Crystal  System  Functional  Remark  Result
Ar at the coincidence interface of Cu(111) with Ta-terminated trigonal Ta2N(0001)  one solute atom per 0.72 nm², matched at 13:9 surface cells, rotated by 13.9°, Ta2N strained by -1.2% and -1.2%  DFT (r2SCAN)  not checked against measurements; an idealized interface, with no sites tried inside the Ta2N; the conductor would break within itself first  free-surface segregation energy from a substitutional site in bulk Cu (negative if bound) (solute on the Cu fracture surface) -6.03 eV
Ir segregated to the coincidence interface between Cu(111) and Ru(0001)  one solute atom per 0.72 nm², matched at 13:12 surface cells, rotated by 16.1°, Ru strained by -2.7% and -2.7%  DFT (r2SCAN)  not checked against measurements; an idealized interface, with no sites tried inside the Ru; the conductor would break within itself first  free-surface segregation energy from a substitutional site in bulk Cu (negative if bound) (solute on the Cu fracture surface) 0.15 eV
Ta at the Σ9 (111)/(-1-15)[1-10] asymmetric tilt grain boundary in fcc Cu  one solute atom per 1.00 nm²  DFT (r2SCAN)  not checked against measurements  free-surface segregation energy from a substitutional site in bulk Cu (negative if bound) (solute at its most stable site on either fracture surface) -0.22 eV
Na segregant at the coincidence interface between Cu(111) and β-Si$_{3}$N$_{4}$(0001)  one solute atom per 0.50 nm², matched at 9:1 surface cells, rotated by 0°, Si3N4 strained by -0.3% and -0.3%  DFT (r2SCAN)  not checked against measurements; an idealized interface, with no sites tried inside the Si3N4; may not be fully relaxed; the conductor would break within itself first; the fracture surfaces are metastable; includes a transfer of charge that parted faces wouldn't have  free-surface segregation energy from a substitutional site in bulk Cu (negative if bound) (solute on the Si3N4 fracture surface) -3.61 eV